Computed values

At the r2SCAN level, an O atom (bonded to 1 In, 1 Ga and 1 Zn; 3.55 Å from the defect) at an O vacancy holding one H (charge -1; as H on metal; the missing O was bonded to 1 In, 1 Ga and 2 Zn; nearest metals Zn at 1.9 Å, Zn at 2.1 Å, In at 2.7 Å, Ga at 2.7 Å and Zn at 3.1 Å) in amorphous-phase InGaZnO4 (remark: such values missed their lab check; a learned potential made the glass; metals trap two of the electrons, and in HSE06 such forms are almost never as stable as charge +1; the sign means little, as η is near 1) shows a C_Q(¹⁷O) of -4.63 MHz and a η_Q of 0.92.